Computed values

1. loss of one I atom from adsorbed CH3CH2I to the Ru(0001) surface, leaving C2H5* and I*, at an iodine precoverage of 4.9 atoms per nm², 1.02 nm² cell: r²SCAN+rVV10//rev-vdW-DF2 (remark: the same calculation in rev-vdW-DF2 missed its lab check on clean surfaces' barriers; further bonds break past the saddle) ETS − EIS, with the adsorbed reactant as initial state 0.33 eV, reverse activation barrier from the separately adsorbed products 0.98 eV, transition-state destabilisation relative to the clean surface, both energies referenced to the gas (positive = less stable) 0.96 eV